First-principles data

α-LiMgP by MS1 -> volume per atom 18 A^3/atom
YRhAuAg (Pmmm, orthorhombic) by HSE06 -> volume per atom 18 A^3/atom
CdAlSiN3 (P2_1, monoclinic), ε_biax = +3% in the (100) plane by WC -> calculated minimum direct energy gap 2.527 eV
PdSnF6 (R-3, rhombohedral), +1.5% biaxial (0001) strain at constant perpendicular cell length by r2SCAN (remark: without LO-TO splitting) -> highest-frequency Γ mode without LO–TO splitting 551 1/cm